Computed values

We ran harmonic transition-state theory on RPBE//rev-vdW-DF2 on the elementary step RuCl4* + Al* → RuCl3* + AlCl* on Ru(0001) (remark: further bonds break past the saddle) and found that its log10 of the forward rate constant in s⁻¹ (200 °C, per site at unit coverages) is 8.9, its log10 of the forward rate constant in s⁻¹ (300 °C, per site at unit coverages) is 9.5, its log10 of the forward rate constant in s⁻¹ (400 °C, per site at unit coverages) is 10.0 and its log10 of the backward rate constant in s⁻¹ (300 °C, per site at unit coverages) is 1.2.